Formula, System, Functional, Remark, "Adsorption energy of the intact molecule, negative when bound [eV]"
a-SiO2 (4.1 OH/nm²), "H2 adsorbed on a full inhibitor layer of HCOOH (bound by HCOOH + OH* → CHO2* + H2O; 4.1 per nm²), 1.45 nm² of surface per supercell", rev-vdW-DF2//r2SCAN+rVV10, r2SCAN+rVV10 missed its lab check on layers' densities and losses; one patch of a glass that a learned potential made; the slab has a lower form, -0.08